Simulation summary

Compound	System	Functional	Remark	log10 k (s⁻¹) for barrier crossing from the adsorbed state, 400 °C	log10 k (s⁻¹) for barrier crossing from the adsorbed state, 600 °C	log10 k (s⁻¹) for barrier crossing from the adsorbed state, 800 °C	log10 k (s⁻¹) for barrier crossing from the adsorbed state, 1000 °C
clean Si(001)-2×1 with rebonded SB steps	reaction SiH3CH3(g) → SiH2CH3* + H* (dissociative adsorption) at two neighbouring rebonded atoms at a step's foot (bare Si and bare Si), 4.73 nm² cell	transition-state theory on r²SCAN+rVV10	this method missed its lab check on barriers; other bonds change too; the steps were kept buckled, though a level form with spins is lower in some methods	10.5	11.0	11.2	11.4